FrV2Cl8 (space group C2/m)
functional: r²SCAN+U+rVV10
states at the Fermi level per eV per atom of its element (V 3d): 2.28
states at the Fermi level per eV per atom of its element (Cl 3p): 0.30